DFT results

[DFT (r2SCAN)] Pd₄Sb (R3̄m), (101̄4) surface: surface formation energy = 1.2 J/m²
[r2SCAN+rVV10] Cs₂Te₃Ti (Cmcm): average volume per atom = 42 A^3/atom
[DFT-PBEsol] AuCu₅Na₉Pt₁₄Rb (C2/m): formation energy per atom = -0.2 eV atom⁻¹
[r2SCAN+rVV10] In2TeS4 (I4/m), (110) surface: surface formation energy = 0.4 J/m²
[DFT (r2SCAN)] AlIr₃Ti₂ (C2/m), (310) surface: surface formation energy = 1.9 J/m²
[DFT (r2SCAN)] NiRhTa (Ama2): magnetization M = 0.0 μB per atom
[DFT (r2SCAN)] hexagonal rhenium diboride: formation energy per atom = -0.5 eV atom⁻¹
[DFT (r2SCAN)] BiNbNi₄ (P4/nmm): bulk modulus K = 72 GPa
[r2SCAN, against HSE06's band edges] CdZnS2 (Pna21), Li on Zn's site: donor level below the CBM = 2.40 eV, acceptor ionisation energy (EA − EV) = 0.28 eV, deepest defect level measured from the nearest band edge = 0.28 eV
[DFT (r2SCAN)] BaSc3InO2 (P4/nmm): shear modulus G = 27 GPa, E = 67 GPa
[a learned potential, on a structure that it relaxed and DFT didn't] C₅TiW₄ (P6₃/mmc), partner: Ag(111), face: (1 1 0): work of adhesion to Ag(111) from a machine-learning potential (structure relaxed with the potential, not with DFT) = 2.63 J/m², MLIP wetting ratio with Ag(111) (MLIP-relaxed structure, no DFT relaxation) = 1.07, interface energy with Ag(111) from a machine-learned potential (structure relaxed with that potential, not DFT) = 3.09 J/m²
[DFT (r2SCAN)] AlO₆Ti₃ (R3̄): average volume per atom = 10 A^3/atom
[DFT (r2SCAN)] AlNi₅P (P4/mmm), (001) surface, without spin polarization: surface formation energy = 1.7 J/m²
[DFT (r2SCAN)] half-Heusler AsIrTi: theoretical density = 10.18 g/cm³, decomposition energy (negative if stable) = -85 meV per atom, cohesion energy = 5.86 eV atom⁻¹
[hybrid DFT (HSE06)] Ba2PbZrO6 (R-3): calculated min. direct gap = 3.78 eV
[DFT (r2SCAN)] Al₇Pd₁₆Zr₆ (Fm3̄m): bulk modulus K = 164 GPa